rev-vdW-DF2 predicts that a cluster of 5 Mo atoms on the bare monoclinic ZrO$_{2}$(-111) surface (no reaction with the surface) (remark: the same calculation in r2SCAN+rVV10 missed its lab check) has an energy of the heaped or upright form relative to the flat-lying form of -0.83 eV. DFT (PBEsol) gives Zn_5 on F-terminated TiN(111), F filling every site of the next N layer (no reaction with the surface) (remark: the same calculation in r2SCAN+rVV10 missed its lab check; a larger cell may hold a lower, longer shape; an idealized termination) an energy of the heaped or upright form relative to the flat-lying form of -0.62 eV.